Computed values

When a neutral As atom on N's site in hydrogen-covered AlN(0001) (0.75 ML H (per top-layer atom), cell area 1.00 nm²) is calculated with r2SCAN+rVV10 (remark: includes a rearrangement of the surface; charges from the smooth valence density), the Bader charge of the As atom (in the second atomic layer) is -1.91 e and the Bader charge of the As atom (in the fourth atomic layer) is -2.27 e. We ran DFT (r2SCAN) on As_i in orthorhombic perovskite PbZrO3 [Pbam] and found that its QTAIM charge of the As atom with the defect in the +5 charge state is 2.22 e, its QTAIM charge of the As atom with the defect in the +3 charge state is 1.42 e, its QTAIM charge of the As atom with the defect in the +2 charge state is 1.12 e, its QTAIM charge of the As atom with the defect in the -1 charge state is -0.35 e and its QTAIM charge of the As atom with the defect in the -3 charge state is -1.22 e. When As_La in rhombohedral LaAlO3 is calculated with DFT (r2SCAN), the QTAIM charge of the As atom with the defect in the +2 charge state is 2.63 e, the QTAIM charge of the As atom with the defect in the 0 charge state is 1.77 e, the QTAIM charge of the As atom with the defect in the -1 charge state is 1.19 e and the QTAIM charge of the As atom with the defect in the -2 charge state is 0.69 e.